Simulation summary

Within AM05, a neutral lanthanum vacancy (V(La)) in LaAgZn₂ in Fm-3m, No. 225 (32-atom cell, from the pure elements) (remark: doubtful: it includes the strain energy of another functional's geometry) is found to have a ΔEf of 1.36 eV.
A neutral aluminum-on-nickel antisite defect (Al(Ni)) in Heusler HfNi₂Al (32-atom cell, from the pure elements) was studied in DFT-LDA, where its ΔEf equals 0.97 eV.
A neutral N vacancy (next to 5 Ti and 1 V) in ZrTi4VN6 in P1 (36-atom cell, from the pure elements) was studied in PET-OMat-S (machine-learned potential), where its ΔEf equals 2.52 eV.
A neutral boron interstitial defect (Bᵢ) in CaCu₆As₂ in P4/mmm, No. 123 (36-atom cell, from the pure elements) was studied in r2SCAN+SOC (remark: doubtful: it includes the strain energy of another functional's geometry), where its ΔEf equals 1.67 eV.